Calculated properties

According to HSE06@PBE, Zn4WO7 in F-43m has a computed energy band gap of 4.70 eV.

At the PBE level, Hf3ZrO8 in P1 (+1.5% biaxial strain in the (001) plane) shows a computed energy band gap of 4.03 eV.

At the GW (G0W0 from PBE) level, SnPb3O4 in I4mm (+1.2% (001) biaxial strain) shows a computed energy band gap of 1.43 eV.

According to HSE06@PBE, W2MoO9 in P-3m1 (-1.5% strain applied along the [0001] axis) has a computed energy band gap of 1.93 eV.

According to PBE, MgZnSi2O6 in Cm (+0.5% (100) biaxial strain) has a computed energy band gap of 3.55 eV.

According to r²SCAN+rVV10, 1T-CrTe2 in P-3m1 has a computed energy band gap of 0.00 eV.

At the revPBE level, CoPtNi2Al4 in I4/mmm (-1% (001) biaxial strain) shows a computed energy band gap of 0.00 eV.

According to PBEsol, Pb3SnTi2O9 in P4mm has a computed energy band gap of 1.60 eV.